{"compound": "LaPS3", "space_group": "Pna21", "method": "HSE06", "computed smallest direct gap [eV]": 1.84}
{"compound": "Magnéli phase V6O11", "method": "r2SCAN+U", "shear modulus [GPa]": 97, "tensile modulus [GPa]": 251}
{"compound": "CuAl3P2Se2", "space_group": "P-4m2", "method": "AFQMC on cohesion (against r2SCAN)", "AFQMC correction to the cohesive energy [eV/atom]": 0.05}
{"compound": "CuNi3O6", "space_group": "P-1", "method": "r2SCAN", "remark": "the magnetic order is undecided", "net spin moment [μB/atom]": 0.1}
{"compound": "MnAl4", "space_group": "I4/m", "system": "double counting: fixed, kelvin: 600", "method": "r2SCAN+DMFT at 600 K with a fixed double counting, paramagnetic", "PM-state E_gap (DMFT) [eV]": 0.0, "largest unscreened (instantaneous) local moment along one axis within DMFT [Bohr magnetons]": 2.32}
{"compound": "Co21Sn2B6", "space_group": "Fm-3m", "system": "double counting: fixed, bands: pbesol, kelvin: 300", "method": "PBEsol+DMFT at 300 K with a fixed double counting", "magnetic-ion contribution to the states at the poorer edge of the DMFT gap (0 if there is no gap or a wide band sets it) [%]": 0.00}
{"compound": "KTm2Cu3Se5", "space_group": "Cmcm", "method": "r2SCAN+rVV10", "remark": "4f moments left out", "net spin moment [μB/atom]": 0.0}
{"compound": "dimorphite (tetraarsenic trisulfide)", "method": "r2SCAN+D4", "B0 [GPa]": 11, "experiment": "bulk modulus = 17 GPa (dimorphite, static compression)"}
{"compound": "scheelite-type CaZnF4", "method": "AFQMC on cohesion (with the RPA's size correction)", "cohesive energy from auxiliary-field quantum Monte Carlo [eV/atom]": 4.503, "correlation fraction of the cohesive energy (E_coh^corr/E_coh) [%]": 24}
{"compound": "Al4(P2S6)3", "space_group": "C2", "method": "r2SCAN+rVV10", "average volume per atom [Å^3/atom]": 20}
{"compound": "SrZrSe3", "space_group": "Pnma", "method": "HSE06", "computed smallest direct gap [eV]": 0.83}
{"compound": "CoTi2O5", "space_group": "Cmcm", "method": "HSE06", "Heyd–Scuseria–Ernzerhof (HSE06) bulk modulus B [GPa]": 193, "shear modulus calculated with the HSE06 hybrid functional [GPa]": 73, "Young's modulus calculated with HSE06 [GPa]": 194}
{"compound": "AlRu2O6", "space_group": "P42/mnm", "system": "j: 0.2, double counting: following, bands: r2scan, kelvin: 600", "method": "r2SCAN+DMFT at 600 K with J = 0.2 eV", "magnetic-ion contribution to the states at the poorer edge of the DMFT gap (0 if there is no gap or a wide band sets it) [%]": 0.00}
{"compound": "Ag2PO3F", "space_group": "C2/c", "method": "r2SCAN", "B0 [GPa]": 56}
{"compound": "Sr2CaO3", "space_group": "Fddd", "method": "r2SCAN", "average volume per atom [Å^3/atom]": 16}
{"compound": "SrBr2", "space_group": "Pnma", "method": "diffusion Monte Carlo on cohesion (with LDA's fixed nodes)", "cohesive energy E_coh from diffusion quantum Monte Carlo [eV/atom]": 4.04, "experiment": "SrBr2 (P4/n): cohesive energy = 3.83 eV per atom (heats of formation)"}